* bare Cu(110), surface Cu atom (bonded to 11 Cu, and to Si of the adsorbate; 1.1 Å below the adsorbate-free surface's top heavy atom) beside the adsorbed product of the step SiH4 → SiH3* + H*, coverage 0.93 per nm²: r2SCAN+rVV10 (remark: the product may have lower forms) min. Cu-Cu bond distance 2.45 angstrom, Cu-Cu bond length (max) 2.56 angstrom, Cu–Si bond length to the adsorbate 2.41 angstrom